Crystal; Space group; Theory; Remark; Energy relative to the Pm order with 48% unlike pairs [meV/atom]
K₃NaAg₂SbBi; #44; LDA; doubtful: it includes the strain energy of another functional's geometry; 0.547